At the LDA level, a substitutional silicon impurity at the aluminum site in Ta3AlC2 MAX phase (site fraction 1/8) shows an average DOS within approximately ±0.4 eV of the Fermi level of 0.216 states/eV per atom. According to vdW-DF-C09, a substitutional sulfur impurity at the selenium site (5-fold site) in monoclinic Ni3Se4 (12.5% S-doped) has an average DOS within approximately ±0.4 eV of the Fermi level of 0.647 states/eV per atom. At the PBEsol level, a substitutional tin impurity at the aluminum site in CsCl-type FeAl (site fraction 1/16) shows an average DOS within approximately ±0.4 eV of the Fermi level of 1.081 states/eV per atom, a spin polarisation near the Fermi level of -59.42 %, a total magnetic moment per cell of 10.11 μ_B and a highest spin moment of any atom of 0.868 μ_B. According to RPBE, epsilon-Ag3Sn has an average DOS within approximately ±0.4 eV of the Fermi level of 0.271 states/eV per atom. At the LDA level, ZrWS4 [P-6m2] (remark: doubtful) shows an average DOS within approximately ±0.4 eV of the Fermi level of 0.197 states/eV per atom. At the WC level, BaSn5 [P6/mmm] shows an average DOS within approximately ±0.4 eV of the Fermi level of 0.490 states/eV per atom. At the PW91 level, FePt2Ni [P4/mmm] shows an average DOS within approximately ±0.4 eV of the Fermi level of 0.918 states/eV per atom, a spin polarisation near the Fermi level of -47.14 % and a highest spin moment of any atom of 3.212 μ_B. At the r2SCAN level, Ti4Ru5Ni [P4/mmm] shows an average DOS within approximately ±0.4 eV of the Fermi level of 0.524 states/eV per atom, a spin polarisation near the Fermi level of -21.45 % and a highest spin moment of any atom of 1.066 μ_B. At the LAK level, ZrSnTe [P4/nmm] shows an average DOS within approximately ±0.4 eV of the Fermi level of 0.229 states/eV per atom. At the PBEsol level, a substitutional gallium impurity at the aluminum site in MoAlB MAB phase (10% Ga-doped) shows an average DOS within approximately ±0.4 eV of the Fermi level of 0.225 states/eV per atom. According to PBEsol, a substitutional oxygen impurity at the nitrogen site (next to 2 Nb and 4 Zr) in ZrNbN2 [Pmma] (25% O-doped) has an average DOS within approximately ±0.4 eV of the Fermi level of 0.310 states/eV per atom. According to PBEsol, Sn5Ge4Si [Cm] has an average DOS within approximately ±0.4 eV of the Fermi level of 0.105 states/eV per atom.